Sc₂Ir₅SiB₂ [P4/mbm] by r2SCAN+SOC (remark: The undoped crystal's own electrons and holes change the coefficient by 10 μV/K or more up to 10²¹ per cm³ at 300 K, up to 10²¹ at 600 K and up to 10²¹ at 900 K, and the second set's often at heavier doping and lower temperature too. Those values, of which some even have their sign reversed, hang on the overlap, and on giving electrons and holes the same relaxation time. r2SCAN can close a real gap. HSE06 gives these bands no gap) → a-axis Seebeck coefficient αa (undoped, T = 300 K) -9 uV/K
NaP₁₅ [P1̄] by HSE06+SOC → intrinsic Seebeck coefficient at 900 K -533 uV/K
Mg₂Ir₅B₂As [P4/mbm] by r2SCAN+SOC (remark: The undoped crystal's own electrons and holes change the coefficient by 10 μV/K or more up to 10²¹ per cm³ at 300 K, up to 10²¹ at 600 K and up to 10²¹ at 900 K, and the second set's often at heavier doping and lower temperature too. Those values, of which some even have their sign reversed, hang on the overlap, and on giving electrons and holes the same relaxation time. r2SCAN can close a real gap) → a-axis Seebeck coefficient αa (undoped, T = 300 K) -6 uV/K, a-axis Seebeck coefficient αa (undoped, T = 600 K) -9 uV/K, a-axis Seebeck coefficient αa (undoped, T = 900 K) -8 uV/K
SrCaZnAsP [Cmc2₁] by HSE06+SOC → a-axis Seebeck coefficient αa (undoped, T = 600 K) -663 uV/K, intrinsic Sbb(600 K) 268 uV/K, intrinsic Seebeck coefficient along the c axis at 600 K 263 uV/K